Computed values

At the DFT-PBEsol level, H interstitial in a stack of monoclinic HfO2(010) between two TiN(001) electrodes (3.1 Å inside the electrode from interface 1, 9.4×10¹³ per cm²) (remark: one site in one model; only its sign was checked against measurements) shows an electron injection barrier shift (positive = EWF increase) of 0.02 eV.
According to LAK, an O vacancy in a stack of amorphous Al2O3 between Mo(110) electrodes with 6.2 more O per nm² (1.2 Å from the electrode's outer plane at interface 1, at a site bonded to 1 Al + 3 Mo, 8.9×10¹³ per cm²) (remark: one site in one model; only its sign was checked against measurements) has an electron injection barrier shift (positive = EWF increase) of -0.05 eV.